Calculated properties

Task: estimate the HSE06@PBE result for a (11-20) slab of NaTaN2 (R-3m) (d_slab = 7.8 Å).
Answer: CBM depth below vacuum 2.31 eV

Q: What does DFT-PBEsol give for a (10-10) slab of wurtzite cuprous chloride (P63mc) (d_slab = 12.9 Å)?
A: The CBM depth below vacuum is 4.25 eV.